According to TASK, O interstitial near the amorphous SiO2/amorphous InGaZnO4 interface (in a-InGaZnO4, 4.7 Å from interface 1, bonded to 1 In, 1 O and 1 Zn for q = +2, to 1 Ga, 1 In and 1 Zn for q = -2) (remark: one site in one model; one charge is only metastable; the glass itself may hold the carrier; not converged with the cell's size; its depth differs with its charge; the same calculation in HSE06 missed its lab check) has a (+2/+1) charge transition level above the VBM of amorphous InGaZnO4 of -0.45 eV.